## N-niobia (C2/m, no. 12), -1% biaxial strain in the (001) plane
HSE06 hybrid DFT results
cell length a: 28.37 Å
length of lattice vector b: 3.747 Å
c-axis lattice parameter: 17.66 Å
density: 4.576 g cm⁻³
nearest-neighbor distance averaged over all atoms: 1.840 Å
distance from oxygen to the closest atom in its first coordination shell: 1.734 Å
experiment: unstrained Nb2O5 (phase not stated): density 4.55 g/cm³

## C2H6Cd (P21/c), at 0.5 GPa
HSE06+D3 results
cell length a: 7.153 Å
length of lattice vector b: 7.493 Å
c-axis lattice parameter: 7.782 Å
density: 2.568 g cm⁻³
nearest-neighbor distance averaged over all atoms: 1.207 Å
distance from cadmium to the closest atom in its first coordination shell: 2.130 Å

## monoclinic BiInS2 (C2/m, no. 12), at 6 GPa
GGA-PBEsol results
cell length a: 16.34 Å
length of lattice vector b: 3.622 Å
c-axis lattice parameter: 6.112 Å
density: 7.133 g cm⁻³
nearest-neighbor distance averaged over all atoms: 2.572 Å
distance from sulfur to the closest atom in its first coordination shell: 2.533 Å

## rhombohedral Ge5Si8C (R3m, no. 160), -2% biaxial strain in the (0001) plane
r2SCAN meta-GGA results
cell length a: 3.736 Å
c-axis lattice parameter: 66.05 Å
density: 3.743 g cm⁻³
nearest-neighbor distance averaged over all atoms: 2.271 Å
distance from silicon to the closest atom in its first coordination shell: 2.224 Å
longest Si–neighbour distance in the first coordination sphere: 2.393 Å